First-principles data

optB88-vdW run on GaBr2I in C2/m, monoclinic, under 4 GPa (remark: doubtful) finished: CBM effective mass = 0.47 m₀
HSE06 run on AgCdPS4 in I-4, tetragonal finished: CBM effective mass = 0.28 m₀
r²SCAN+rVV10 run on W3Se2Te4 in P3m1, trigonal, [1-100] axis strained by +1.6%, remaining dimensions unchanged finished: CBM effective mass = 0.43 m₀
r²SCAN run on post-perovskite MgGeO3 in Cmcm, orthorhombic finished: CBM effective mass = 0.31 m₀
HSE06+D3 run on CTe2 in Pbcn, orthorhombic, (001) in-plane biaxial strain of +1.6% (remark: doubtful) finished: CBM effective mass = 0.78 m₀
HLE17 run on C8H6S2 in P21/c, monoclinic, uniaxial strain ∥ [001]: -0.75% finished: CBM effective mass = 3.70 m₀
r²SCAN run on AlBiO3 in P-3m1 finished: CBM effective mass = 0.40 m₀
PBEsol run on Cs4Na2SbP in P-6m2, hexagonal finished: CBM effective mass = 0.16 m₀
PBEsol run on MgZn4STe4 in I-4m2, +1.5% uniaxial strain along [110] finished: CBM effective mass = 0.11 m₀
HSE06+D3(BJ) run on C5H8NO3PS in P21/c, monoclinic, under 1.5 GPa (remark: doubtful) finished: CBM effective mass = 6.46 m₀
r²SCAN+D3(BJ) run on H4CuO2Cl2 in Pmna, orthorhombic (remark: doubtful) finished: CBM effective mass = 2.54 m₀
HSE06+D3 run on S in Cmme, orthorhombic finished: CBM effective mass = 0.32 m₀
PBEsol run on LaBi4ScO9 (lanthanum bismuth scandium oxide) in Cm, monoclinic finished: CBM effective mass = 0.43 m₀
PBEsol run on AcLaTl2Te3Se in C2/m, monoclinic, +1% equibiaxial strain in (001), other strain components zero finished: CBM effective mass = 0.70 m₀
rev-vdW-DF2 run on As4TeO7 in P-1, triclinic finished: CBM effective mass = 2.02 m₀
r²SCAN run on LuSF in R-3m, rhombohedral, +1.12% shear deformation between [0001] and [11-20] (remark: doubtful) finished: CBM effective mass = 0.55 m₀
vdW-DF2 run on Rb2SiH6 in Fm-3m, cubic, (111) in-plane biaxial strain of -2% finished: CBM effective mass = 0.44 m₀
PBEsol run on Sr2HfTiO6 (strontium hafnium titanium oxide) in I4/m, tetragonal, +4.5% shear deformation between [001] and [110] finished: CBM effective mass = 0.75 m₀
r²SCAN run on Pb3ZrTiSnO9 in Cm, monoclinic, (010) in-plane biaxial strain of -1.5% finished: CBM effective mass = 0.47 m₀
GLLB-SC run on Ba2CdSb2 in Cmc21 finished: CBM effective mass = 0.18 m₀
LAK run on hexagonal La2O3 in P-3m1 finished: CBM effective mass = 1.31 m₀
PBEsol run on Sr2ZnPBi in P21/m, monoclinic (remark: doubtful: the gap is so narrow that the bands may be inverted) finished: CBM effective mass = 0.48 m₀
rVV10 run on C4H9NO4Se in Pc (remark: doubtful) finished: CBM effective mass = 2.91 m₀
HSE06 run on Y2NiZnO6 (yttrium nickel zinc oxide) in R-3, rhombohedral finished: CBM effective mass = 1.58 m₀
PBEsol run on LiYbSe2 in R-3m, on the lattice of LiYbS2 finished: CBM effective mass = 0.31 m₀
r²SCAN run on RbCrSe2O8 in P-3, trigonal, using the RbCrS2O8 cell parameters finished: CBM effective mass = 2.80 m₀
rVV10 run on C24H16S2 in P21/c, monoclinic finished: CBM effective mass = 2.15 m₀
rev-vdW-DF2 run on PbSnSeTe in P63mc, hexagonal (remark: doubtful: the gap is so narrow that the bands may be inverted) finished: CBM effective mass = 0.29 m₀
HSE06 run on delta-VPO5, uniaxial strain ∥ [001]: +2% finished: CBM effective mass = 2.89 m₀
PBEsol run on scheelite-type CaMoO4 in I41/a, tetragonal, (100) in-plane biaxial strain of +1.6% finished: CBM effective mass = 2.57 m₀
PBEsol run on Ag3NbSeTe3 in Ima2, orthorhombic, Cm configuration, 42% heteroatomic pairs (remark: doubtful) finished: CBM effective mass = 1.00 m₀
LDA run on BiSb5S2Te7 in Cm (remark: doubtful: the gap is so narrow that the bands may be inverted) finished: CBM effective mass = 0.26 m₀